PET-OMat-S (machine-learned potential) gives MgZn2S2Te(100) surface (No. 44) (4.0-Å-thick slab) a surface energy of 0.23 J/m².
r2SCAN predicts that Fr2NaFeCl6(110) surface (No. 225) (11.0-Å-thick slab) has a surface energy of 0.24 J/m².
WC predicts that NiAs-type AlP(11-20) surface (No. 194) (5.4-Å-thick slab) (remark: doubtful: it includes the strain energy of another functional's geometry) has a surface energy of 1.20 J/m².
r2SCAN+SOC gives the (11-20) surface of Mg3Pd (P63/mmc) (4.6 Å film) (remark: doubtful: it includes the strain energy of another functional's geometry) a surface energy of 0.83 J/m².
r2SCAN+SOC predicts that Hf2PdSi2(100) surface (No. 71) (3.8-Å-thick slab) (remark: doubtful: it includes the strain energy of another functional's geometry) has a surface energy of 2.22 J/m².
r2SCAN gives the (001) surface of CrBr2 (P42/mnm) (7.5 Å film) a surface energy of 0.57 J/m².
LAK predicts that ZnGaNO(010) surface (No. 26) (11.2-Å-thick slab) (remark: doubtful: it includes the strain energy of another functional's geometry) has a surface energy of 1.53 J/m².
r2SCAN predicts that the (100) surface of BaAu (Pnma) (16.5 Å film) has a surface energy of 0.60 J/m².